Calculated properties

compound; space group; theory; result
Sr₂CmMoO₆; P2₁/c; r2SCAN+U; total moment μ_tot 0.00 μB per formula unit
PbCm₂Si₂S₈; Cc; DFT-r2SCAN; "total moment μ_tot 14 μB per formula unit; saturation magnetization 0.53 T"